First-principles data

Q: What does DFT (PBEsol) give for K<sub>2</sub>TaNbO<sub>6</sub> (P4/mmm)?
A: The direction-averaged optical dielectric constant is 5.997 and the long-wavelength index of refraction (isotropic average) is 2.449.
When KTa0.5Nb0.5O3 (alloy) is measured, the refractive index is 2.275 (film, at 488 nm).

Q: What does r2SCAN+D4 give for a neutral Sb vacancy in Au5Sb (R32) (24-atom cell, Au-rich) (remark: doubtful: it includes the strain energy of another functional's geometry)?
A: The formation energy is 0.6 eV.

Task: estimate the RPBE result for antimony replacing cadmium (next to 4 Se) in Cd<sub>3</sub>Se<sub>2</sub>Te (P6<sub>3</sub>mc) (1 of 18 replaced) (remark: doubtful: the moment doesn't fit the electron count, so bands are partly filled on this k-mesh).
Answer: net spin magnetisation per cell 0.777 Bohr magnetons and largest single-site spin moment (m<sub>max</sub>) 0.416 Bohr magnetons

Task: estimate the PW91 result for the (100) facet of ordered CrP<sub>0.5</sub>As<sub>0.5</sub> (Pmn2<sub>1</sub>) (film 7.8 angstroms in thickness) (remark: doubtful).
Answer: electronic DOS in a window of about ±0.2 eV centered on the Fermi energy 1.108 states/eV per atom

Q: What does DFT (PBE) give for Pt<sub>3</sub>NiS<sub>4</sub> (Pmmm) (remark: without LO-TO splitting)?
A: The highest phonon wavenumber at q = 0 (without LO–TO splitting) is 466 1/cm.

Task: estimate the PET-OMAD-S (machine-learned potential) result for a neutral Cl vacancy (next to 3 Y) in a sheet of YZrCl2 (36-atom cell, from the pure elements).
Answer: formation energy 3.4 eV

Q: What does HSE06@PBE give for the (100) facet of ordered Si<sub>0.5</sub>Ge<sub>0.5</sub> (Pmna) (slab thickness 4.0 Å, H-passivated)?
A: The calculated min. direct gap is 2.705 eV.

Q: What does r2SCAN meta-GGA give for zirconium replacing hafnium (site 1 of 2) in Hf<sub>2</sub>VN<sub>3</sub> (P-3m1) (dopant: Zr, 25%) (remark: doubtful)?
A: The length of lattice vector c is 14.98 Å and the average of the 6 shortest interatomic distances from the doping site is 2.262 Å.

Task: estimate the DFT (PBEsol) result for a neutral lead-on-tin antisite in PbSnSeTe (R3m) (28 atoms per supercell).
Answer: mean outward relaxation of the nearest neighbours around the defect 0.056 Å and maximum host-atom displacement 0.073 Å

Q: What does DFT-LDA give for the (11-20) surface of MgZnO2 (P3m1) (4.9 Å film)?
A: The ionization potential is 6.1 eV.

Q: What does DFT-LDA give for the (11-20) facet of InAlNSb (P3m1) (film 5.8 angstroms in thickness) (remark: doubtful)?
A: The electronic DOS in a window of about ±0.2 eV centered on the Fermi energy is 0.107 states/eV per atom.

Q: What does DFT-LDA give for a nanosheet of ordered Sn<sub>0.5</sub>Ge<sub>0.5</sub>S (Pmc2<sub>1</sub>) (3-layer)?
A: The direction-averaged hole mass m<sub>h</sub> (harmonic mean) is 0.401 mₑ.

Task: estimate the DFT (PBE) result for a neutral titanium-on-tin antisite in Ti<sub>4</sub>Mo<sub>2</sub>AlSn (R-3m) (32 atoms per supercell).
Answer: electronic DOS in a window of about ±0.4 eV centered on the Fermi energy 0.854 states/eV per atom

Q: What does RPBE give for the (100) facet of Ga<sub>2</sub>AlSbAs<sub>2</sub> (Imm2) (film 4.1 angstroms in thickness)?
A: The calculated band gap is 1.2 eV.

Q: What does SevenNet-l3i5 (machine-learned potential) give for the (001) facet of CoNiB<sub>2</sub> (P2<sub>1</sub>/m) (film 5.3 angstroms in thickness)?
A: The E<sub>surf</sub> is 2.1 J/m².

Q: What does r2SCAN+D3(BJ) give for a nanosheet of ZnGeCl<sub>6</sub> (C2) (1L)?
A: The E<sub>form</sub> is -1.1 eV per atom.